Computed values

Crystal & Case & Functional & Remark & Result \\
\hline
CHCHCHCHCH* → CHCHCHCCH* + H* on Cu(111) & - & optB88-vdW//rev-vdW-DF2 & not checked against measurements & reaction energy (each species adsorbed separately) 0.45 eV \\
the reaction N(CH3)2* + HI* → HN(CH3)2* + I* on W(110) & - & r2SCAN+rVV10//rev-vdW-DF2 & not checked against measurements & reaction energy (each species adsorbed separately) -1.79 eV \\
loss of one H atom from adsorbed CH2N to the surface, forming HCN* and H*, on Si-terminated NbSi2(10-12) & - & RPBE//rev-vdW-DF2 & not checked against measurements; the surface itself rearranges & reaction energy (each species adsorbed separately) 0.10 eV \\
Si(100)(2×1)-Cl, one Cl atop each dimer atom & etch step (*Si)SiCl3 + *Si-Cl → *Si-*Si + SiCl4(g) (SiCl4 leaving, with a neighbour's Cl; once the site has reacted with 2 Cl2), 1.18 nm² supercell & r2SCAN+rVV10 & not checked against measurements; includes the strain of a crowded layer & reaction energy (to the separated products, at the best site found) -1.00 eV; reaction energy (to the adsorbed products, before desorption) -0.67 eV \\
amorphous HfO2 with 6.7×10¹⁴ OH/cm² & reaction O-H* + Ru(tmm)(CO)3 → O-Ru(CO)3(tmm·H)* (Ru(tmm)(CO)3 = tricarbonyl(trimethylenemethane)ruthenium), surface cell area 1.19 nm² & ωB97M-V//r2SCAN+rVV10 & not checked against measurements; one patch of a glass that a learned potential made & reaction energy (from the separated reactants to the adsorbed products) -0.68 eV \\
conversion of the SiI3OC(CH3)(CHC(CH3)(O)) adsorbate to acetylacetonate and SiI3 adspecies at the Si-terminated (011) face of IrSi (Miller indices for a unit cell with b < a < c) & acac: acetylacetonate & RPBE//rev-vdW-DF2 & not checked against measurements; a lower, chelated state may have been missed & reaction energy (each species adsorbed separately) -0.73 eV \\
surface reaction Ta(N(CH3)2)5(ads) → Ta(N(CH3)2)4(ads) + N(CH3)2(ads) on TaSi2(10-12) with Si termination & - & optB88-vdW//rev-vdW-DF2 & this method puts whole depositions too far uphill & reaction energy (each species adsorbed separately) -1.83 eV \\
clean Ge(001)-(2×1) surface & reaction P (adatom) + Ge (top layer) → P (top layer) + Ge (adatom) (an adatom's exchange into the top layer), 2.56 nm² supercell & rev-vdW-DF2//r2SCAN+rVV10 & not checked against measurements & reaction energy -0.25 eV \\
CH2C(C)C(C)CH2O* → CH2C(C)C(C)CH2* + O* on Ru(0001) & - & optB88-vdW//rev-vdW-DF2 & not checked against measurements & reaction energy (each species adsorbed separately) -1.19 eV \\
elementary step NH* + O* → OH* + N* on Al3Ti(110) with Al termination & - & RPBE//rev-vdW-DF2 & not checked against measurements & reaction energy (each species adsorbed separately) 0.99 eV \\
H atom transfer from adsorbed SiHBr2 to the Si-terminated C54-TiSi2(111) surface, leaving SiBr2* & - & optB88-vdW//rev-vdW-DF2 & not checked against measurements & reaction energy (each species adsorbed separately) -0.07 eV \\
reaction SiH* → H* + Si* on Si-terminated ZrSi2(021) (axes c < a < b) & - & rev-vdW-DF2 & not checked against measurements & reaction energy (each species adsorbed separately) -0.23 eV \\
methylated amorphous SiO2 (a model of SiOCH), with 2.8 Si-CH3 and 1.4 OH per nm² & reaction O-H* + IiPr → O* and (IiPr·H)* (IiPr = 1,3-diisopropylimidazol-2-ylidene), 1.45 nm² cell & optB88-vdW//r2SCAN+rVV10 & not checked against measurements; one patch of a glass that a learned potential made; the slab may have a lower form & reaction energy (from the separated reactants to the adsorbed products) -1.92 eV \\
hydroxylated hexagonal La2O3(0001) (10.0 OH nm⁻²) & reaction O-Hf(C5H5)(NMe2)2* + H2O → O-Hf(C5H5)(NMe2)(OH)* + HNMe2 (co-reactant's ligand exchange; following O-H* + HfCp(NMe2)3 → O-Hf(C5H5)(NMe2)2* + HNMe2; the grafted Hf is bonded to one O and one OH of the surface), 1.20 nm² supercell & rev-vdW-DF2//r2SCAN+rVV10 & not checked against measurements; other bonds change too & reaction energy (from the separated reactants to the separated products) -1.23 eV \\
H-covered Si(001)-2×1, with one Sb atom just under the site & reaction H* + H* → H2(g) (recombinative desorption) at neighbouring atoms of two dimers in one row (Si-H and Si-H), 2.36 nm² cell & r2SCAN+rVV10 & not checked against measurements; its electronic state is in doubt & reaction energy (to the separated products) 1.25 eV; reaction energy (to the adsorbed products, before desorption) 1.22 eV; desorption energy of the gaseous product 0.03 eV \\
amorphous MoO3, OH coverage 4.1 nm⁻² (native MoOx model) & reaction MoF6 → MoF5* + F* (with one of the surface's OH pulled off it and onto the Mo, so that the unit has no bond to the surface), surface cell area 1.46 nm² & HSE06-D3(BJ)//r2SCAN+rVV10 & not checked against measurements; a product has no bond to the surface, and might desorb; one patch of a glass that a learned potential made & reaction energy (from the separated reactants to the adsorbed products) -0.66 eV \\